When C$_2$SiTi (P-4m2, no. 115) is calculated with GGA-PBEsol, the hole effective mass (harmonic mean over directions) is 1.182 m_e, the isotropic shear modulus μ (Hill approximation) is 57.23 GPa, the Hill-averaged Young's modulus is 156.0 GPa, the stiffness matrix element C11 is 357.8 GPa and the stiffness matrix element C12 is 67.41 GPa.
We ran r²SCAN on FHOZn (R3m, no. 160) (initial structure: R3m) (remark: without LO-TO splitting) and found that its highest phonon wavenumber at q = 0 (without LO–TO splitting) is 3468 1/cm.
We ran SevenNet-0 (machine-learned potential) on Mg3NP (Pm-3m) and found that its volume per atom is 14.5 Å^3/atom.
When Cd2Zn3Se3Te2 (R3m) (+0.5% biaxial strain in the (11-20) plane) is calculated with r²SCAN, the strain energy per atom is 0.403 meV per atom and the average in-plane stress (tensile positive) is 0.468 GPa.
When Cu3Au-type PbPt$_3$ is calculated with GGA-PBEsol (remark: without LO-TO splitting), the highest phonon wavenumber at q = 0 (without LO–TO splitting) is 157 1/cm.
When delafossite CuO$_2$Sc (R-3m, no. 166) (-1.6% [1-100] uniaxial strain) is calculated with r²SCAN, the total (electronic + ionic) dielectric constant is 12.3.
When HgCd3ZnTe5 (R3m) is calculated with LDA, the electron band mass is 0.03 m_e.
We ran HISS on CaAl2La (Fm-3m) and found that its volume per atom is 26.5 Å^3/atom.